Computed values

Calculations on a Sn-on-P substitution (Sn_{P}) in InP (indium phosphide) with r2SCAN+rVV10 (remark: this charge state isn't settled) yield a tin Bader net charge at a total defect charge of +1 of -0.17 e.
With r2SCAN+rVV10, we obtain for a Sn-on-Mo substitution (Sn_{Mo}) in 2H-molybdenum disulfide a tin Bader net charge at a total defect charge of -1 of 1.62 e and a tin Bader net charge at a total defect charge of -2 of 1.64 e.
With r2SCAN+rVV10, we obtain for Sn on As's site in As2Se3 (space group C2/m) (on the 4i site with 6 Se neighbours at a mean 2.68 Å) a tin Bader net charge at a total defect charge of +1 of 1.37 e and a tin Bader net charge at a total defect charge of 0 of 1.21 e.
Calculations on Sn on In's site in zinc-blende InAs (space group F-43m) with r2SCAN+rVV10 yield a tin Bader net charge at a total defect charge of +1 of 0.86 e.
With r2SCAN, we obtain for a Sn-on-Ta substitution (Sn_{Ta}) in B-tantalum pentoxide (remark: this charge state isn't settled) a tin Bader net charge at a total defect charge of +1 of 2.64 e.
Calculations on a Sn-on-Zn substitution (Sn_{Zn}) in ZnO (zinc oxide) with r2SCAN yield a tin Bader net charge at a total defect charge of +2 of 2.39 e.
With r2SCAN+rVV10, we obtain for a top Sn atom (originally bonded to 6 F) carrying 4 hfac (the surface has 4 F fewer) on SnF4(001) surface (periodic surface cell, 1.65 nm² in area) (remark: a state may be metastable) a Sn Bader charge of 2.69 e, a combined Bader charge of the ligands of -2.62 e, an outward relaxation of the Sn atom of 4.68 Å and a residual coordination number of the Sn atom to the surface of 0.0.
With r2SCAN, we obtain for a Sn-on-Sc substitution (Sn_{Sc}) in ScAl7N8 (scandium aluminum nitride) (space group Cm) (ordered alloy) (remark: this charge state isn't settled) a tin Bader net charge at a total defect charge of +1 of 2.07 e and a tin Bader net charge at a total defect charge of -1 of 1.06 e.
With r2SCAN+rVV10, we obtain for Sn on Te's site in ZnTe (space group F-43m) (remark: this charge state isn't settled) a tin Bader net charge at a total defect charge of 0 of -0.07 e.
With r2SCAN, we obtain for a Sn-on-Se substitution (Sn_{Se}) in ZnSe (zinc selenide) a tin Bader net charge at a total defect charge of +4 of 0.93 e and a tin Bader net charge at a total defect charge of -2 of -0.31 e.
Calculations on Sn on Al's site in α-Al2O3 (space group R-3c) with r2SCAN yield a tin Bader net charge at a total defect charge of +1 of 2.60 e and a tin Bader net charge at a total defect charge of -1 of 1.47 e.
With r2SCAN+rVV10, we obtain for a Sn-on-As substitution (Sn_{As}) in In3AlAs4 (indium aluminum arsenide) (space group P-43m) (ordered alloy) a tin Bader net charge at a total defect charge of -1 of -0.71 e.
With r2SCAN+rVV10, we obtain for Sn on Cd's site in wurtzite CdS (space group P63mc) a tin Bader net charge at a total defect charge of +2 of 1.65 e, a tin Bader net charge at a total defect charge of +1 of 1.30 e and a tin Bader net charge at a total defect charge of 0 of 1.07 e.
Calculations on a Sn-on-Ti substitution (Sn_{Ti}) in tetragonal lead titanate with r2SCAN yield a tin Bader net charge at a total defect charge of 0 of 2.54 e.
Calculations on Sn on Se's site in 2H-WSe2 (space group P63/mmc) with r2SCAN+rVV10 yield a tin Bader net charge at a total defect charge of +1 of 0.56 e, a tin Bader net charge at a total defect charge of -1 of 0.26 e and a tin Bader net charge at a total defect charge of -2 of 0.14 e.
With r2SCAN+rVV10, we obtain for a top Sn atom (originally bonded to 5 O and 1 F) carrying 1 hfac (the surface has 1 F fewer) on fluorinated rutile SnO2(110), with 9.3 F per nm² (1.29 nm² cell) (remark: sensitive to the slab's thickness) a Sn Bader charge of 2.64 e, a combined Bader charge of the ligands of -0.67 e, an outward relaxation of the Sn atom of 0.23 Å, a shortest Sn–surface bond length of 2.10 Å and a residual coordination number of the Sn atom to the surface of 5.
Calculations on a Sn-on-Se substitution (Sn_{Se}) in orthorhombic germanium selenide with r2SCAN+rVV10 yield a tin Bader net charge at a total defect charge of 0 of 0.29 e, a tin Bader net charge at a total defect charge of -1 of 0.12 e and a tin Bader net charge at a total defect charge of -2 of 0.05 e.
Calculations on a Sn-on-Hf substitution (Sn_{Hf}) in HfSiO4 (hafnium silicate) (space group I41/amd) with r2SCAN yield a tin Bader net charge at a total defect charge of 0 of 2.70 e and a tin Bader net charge at a total defect charge of -2 of 1.60 e.
Calculations on a Sn-on-Al substitution (Sn_{Al}) in AlSb (aluminum antimonide) with r2SCAN+rVV10 yield a tin Bader net charge at a total defect charge of +1 of 0.41 e.
Calculations on a Sn-on-In substitution (Sn_{In}) in InAl7N8 (indium aluminum nitride) (space group Cm) (ordered alloy) with r2SCAN yield a tin Bader net charge at a total defect charge of +1 of 2.02 e.